crystal & system & theory & remark & monolayer thickness (from the uncoated surface's top atom to the molecules', not counting H) [Å] \\
\hline
(111) face of bare copper & ordered monolayer of the carboxylic acid C19H38O2 (R-COOH → RCOO* + ½ H2, R = octadecyl), 5.21 molecules per square nanometre, with 2 in the computational cell & rev-vdW-DF2 & this kind of calculation missed its lab check & 23.2 \\
pristine α-Al₂O₃(0001) & ordered monolayer of the carboxylic acid C7H6O2 (R-COOH → RCOO* + H*, R = phenyl, H* on a surface anion), 2.56 molecules per square nanometre, with 1 in the computational cell & rev-vdW-DF2 & this kind of calculation missed its lab check & 4.1 \\
bare TiN(100) surface & ordered monolayer of the carboxylic acid C3H6O2 (R-COOH → RCOO* + ½ H2, R = ethyl), 3.2 molecules per square nanometre, with 2 in the computational cell & rev-vdW-DF2 & this kind of calculation missed its lab check & 4.5 \\
α-cristobalite SiO2(101) with 4.9 single silanols per nm² & ordered monolayer of the aminosilane C14H16F17NSi (O-H* + R-SiMe2(NMe2) → O-SiMe2R* + HNMe2, R = 1H,1H,2H,2H-perfluorodecyl), 2.45 molecules per nm², 2 per cell & rev-vdW-DF2 & this kind of calculation missed its lab check & 11.3 \\
bare wurtzite ZnO(10-10) & ordered monolayer of the phosphonic acid C4H11O3P (R-PO(OH)2 → RPO3H* + H*, R = butyl, H* on a surface anion), 3.98 molecules per square nanometre, with 2 in the computational cell & rev-vdW-DF2 & this kind of calculation missed its lab check; a proton has passed between the heads, so the equation gives their average form & 6.9 \\
(111) face of bare gold & ordered monolayer of the phosphonic acid C10H6F17O3P (R-PO(OH)2 → RPO3H* + ½ H2, R = 1H,1H,2H,2H-perfluorodecyl), 2.29 molecules per square nanometre, with 1 in the computational cell & rev-vdW-DF2 & this kind of calculation missed its lab check; without the herringbone reconstruction & 11.6 \\
β-Si₃N₄(0001) substrate with 6.0 OH sites/nm² and 6.0 NH sites/nm² & ordered monolayer of the silanetriol C8H20O3Si (O-H* + R-Si(OH)3 → O-Si(OH)2R* + H2O, R = octyl), 2 molecules per square nanometre, with 1 in the computational cell & rev-vdW-DF2 & this kind of calculation missed its lab check; the silanes aren't cross-linked & 5.4 \\
(111) face of bare silver & ordered monolayer of the thiol C2H6S (R-SH → RS* + ½ H2, R = ethyl), 3.97 molecules per square nanometre, with 2 in the computational cell & rev-vdW-DF2 & this kind of calculation missed its lab check; without the metal adatoms that real thiolates bind & 3.9 \\
(0001) face of bare ruthenium & ordered monolayer of the alkyne C14H26 (R-C≡CH → RCC* + ½ H2, R = dodecyl), 3.97 molecules per square nanometre, with 1 in the computational cell & rev-vdW-DF2 & this kind of calculation missed its lab check & 12.4 \\
(111) face of bare platinum & ordered monolayer of the thiol C12H26S (R-SH → RS* + ½ H2, R = dodecyl), 5 molecules per square nanometre, with 1 in the computational cell & rev-vdW-DF2 & this kind of calculation missed its lab check & 15.1 \\
pristine m-WO₃(001) & ordered monolayer of the alcohol C8H18O (R-OH → RO* + H*, R = octyl, H* on a surface anion), 1.84 molecules per square nanometre, with 1 in the computational cell & rev-vdW-DF2 & this kind of calculation missed its lab check; protons moved, so the layer isn't quite the equation's product & 3.6 \\
bare anatase TiO2(101) & ordered monolayer of the phosphonic acid C4H11O3P (R-PO(OH)2 → RPO3H* + H*, R = butyl, H* on a surface anion), 5.17 molecules per nm², 2 per cell & rev-vdW-DF2 & this kind of calculation missed its lab check; protons moved, so the layer isn't quite the equation's product & 7.6 \\
(110) face of bare molybdenum & ordered monolayer of the alkyne C6H10 (R-C≡CH → RCC* + ½ H2, R = butyl), 3.58 molecules per square nanometre, with 1 in the computational cell & rev-vdW-DF2 & this kind of calculation missed its lab check & 5.4 \\
bare Co(0001) & ordered monolayer of the carboxylic acid C12H24O2 (R-COOH → RCOO* + ½ H2, R = undecyl), 3.81 molecules per nm², 1 per cell & rev-vdW-DF2 & this kind of calculation missed its lab check & 12.5 \\
pristine m-ZrO₂(-111) & ordered monolayer of the amine C12H27N (R-NH2 → RNH2*, R = dodecyl), 2.25 molecules per square nanometre, with 1 in the computational cell & rev-vdW-DF2 & this kind of calculation missed its lab check & 7.3 \\
(110) face of bare tungsten & ordered monolayer of the phosphonic acid C6H7O3P (R-PO(OH)2 → RPO3* + H2, R = phenyl), 4.04 molecules per square nanometre, with 2 in the computational cell & rev-vdW-DF2 & this kind of calculation missed its lab check & 7.2 \\
Si(111) with a full monolayer of atomic H in atop positions & ordered monolayer of the alkene C14H28 (Si-H* + R-CH=CH2 → Si-CH2CH2R*, R = dodecyl), 5.21 molecules per square nanometre, with 2 in the computational cell & rev-vdW-DF2 & this kind of calculation missed its lab check & 14.8 \\
pristine m-HfO₂(001) & ordered monolayer of the sulfonic acid C4H10O3S (R-SO3H → RSO3* + H*, R = butyl, H* on a surface anion), 3.79 molecules per square nanometre, with 1 in the computational cell & rev-vdW-DF2 & this kind of calculation missed its lab check & 5.6 \\
H/Ge(100)-(2×1) (1 H on each dimer atom) & ordered monolayer of the alkene C10H20 (Ge-H* + R-CH=CH2 → Ge-CH2CH2R*, R = octyl), 3.13 molecules per square nanometre, with 1 in the computational cell & rev-vdW-DF2 & this kind of calculation missed its lab check & 7.8 \\
bare Ir(111) & ordered monolayer of the carboxylic acid C19H38O2 (R-COOH → RCOO* + ½ H2, R = octadecyl), 4.49 molecules per nm², 2 per cell & rev-vdW-DF2 & this kind of calculation missed its lab check & 20.8 \\
bare Cu₂O(111) surface & ordered monolayer of the thiol C6HF5S (R-SH → RS* + H*, R = pentafluorophenyl, H* on a surface anion), 3.23 molecules per square nanometre, with 2 in the computational cell & rev-vdW-DF2 & this kind of calculation missed its lab check; a non-stoichiometric surface may be more stable; the molecules pull a cation off the surface, and may etch it & 5.7 \\